Computed values

NiCu2 (Fm-3m, no. 225); optB86b-vdW; aggregate compressional wave velocity V_P 4.201 km/s; polycrystalline shear wave velocity 0.999 km/s; elastic-constant Debye temperature T_D 142.9 K
Sr2PdAu3Ge4 (Ibam), Ibam order with 50% unlike pairs; r2SCAN; heat of formation -0.58 eV atom⁻¹